1. cuprite red copper oxide, neutral V<sub>O</sub> center, net charge 0: CCSD(T) embedded in RPA+ (remark: this method missed its lab check) formation energy with the chemical potential set to half the energy of a free O<sub>2</sub> molecule 2.40 eV
2. LiI, Schottky pair, rock-salt: RPA+ on r2SCAN's orbitals formation energy at infinite separation (fully ionized defects) 1.10 eV
3. polar orthorhombic hafnium(IV) oxide, neutral V<sub>O</sub> center (on the site with bonds of Hf 2.03, Hf 2.14, Hf 2.14 Å), net charge 0: RPA+ on HSE06's orbitals (remark: this method missed its lab check) formation energy with the chemical potential set to half the energy of a free O<sub>2</sub> molecule 6.96 eV
4. ordered crystalline indium gallium zinc oxide, neutral V<sub>O</sub> center (on the site with bonds of Ga 1.94, In 2.21, In 2.21, In 2.23 Å), net charge 0: HSE06 hybrid DFT (remark: this method missed its lab check) formation energy with the chemical potential set to half the energy of a free O<sub>2</sub> molecule 4.60 eV
5. fluorite-type strontium dichloride, neutral V<sub>Cl</sub> center, net charge 0, unpaired electrons: 1: CCSD(T) embedded in RPA+ (remark: this method missed its lab check) formation energy with the chemical potential set to half the energy of a free Cl<sub>2</sub> molecule 5.10 eV
6. rock-salt strontium monoxide, Schottky pair: RPA+ on r2SCAN's orbitals (remark: not checked against measurements) formation energy at infinite separation (fully ionized defects) 5.41 eV